Computed values

- YSi$_{2}$NbO$_{8}$ (I$\bar{4}$m2, No. 119): PBE energy of formation -2.86 eV per atom
- Ag$_{2}$S (disilver sulfide) (Cmcm, No. 63), started as P21/c: MACE-MPA-0+D3(BJ) (machine-learned potential) (remark: doubtful: it relaxed to a cell whose proportions differ from the given one's by over 8%) energy of formation -0.07 eV per atom [measured: Ag2S (P21/c): formation enthalpy -32.6 kJ/mol]
- SrMgTi$_{2}$O$_{6}$ (I4mm, No. 107): r2SCAN energy of formation -3.25 eV per atom
- cubic rubidium germanium triiodide: LDA energy of formation -1.20 eV per atom